First-principles data

TiTaGe2Sb2 [P4mm] / DFT-r2SCAN / PDOS(E_F) of titanium 3d orbitals per eV per atom of Ti: 0.76 / PDOS(E_F) of tantalum 5d orbitals per eV per atom of Ta: 0.53 / PDOS(E_F) of germanium 4s orbitals per eV per atom of Ge: 0.013 / PDOS(E_F) of germanium 4p orbitals per eV per atom of Ge: 0.094 / PDOS(E_F) of antimony 5s orbitals per eV per atom of Sb: 0.011 / PDOS(E_F) of antimony 5p orbitals per eV per atom of Sb: 0.14
Ba₄SrInGa₅ [P6̄m2] / DFT-r2SCAN / PDOS(E_F) of barium 5d orbitals per eV per atom of Ba: 0.40 / PDOS(E_F) of strontium 4d orbitals per eV per atom of Sr: 0.45 / PDOS(E_F) of indium 5s orbitals per eV per atom of In: 0.014 / PDOS(E_F) of indium 5p orbitals per eV per atom of In: 0.75 / PDOS(E_F) of gallium 4s orbitals per eV per atom of Ga: 0.016 / PDOS(E_F) of gallium 4p orbitals per eV per atom of Ga: 0.36